DFT results

| crystal | symmetry | theory | result |
|---|---|---|---|
| tetragonal Fe4Ni3 | I4/mmm, tetragonal | r²SCAN | unscreened plasma energy of free electrons 6.43 eV; least unscreened plasma energy over polarisations 6.03 eV; lowest plasmon 6.85 eV; plasmonic quality −ε1/ε2 at 633 nm 0.23; sunlight absorbed by an opaque piece 34 %; daylight through a 10 nm film 22 % |
| cubic Pu3CSb | Pm-3m, cubic | r²SCAN | unscreened plasma energy of free electrons 1.80 eV; sunlight absorbed by an opaque piece 56 %; daylight through a 10 nm film 31 %; mean interband ε2 from 800 to 2500 nm 18 |